DFT results

InPb2TaO6 [P4/mmm], at 12 GPa; PBE0@PBE; calculated lowest direct bandgap 4.296 eV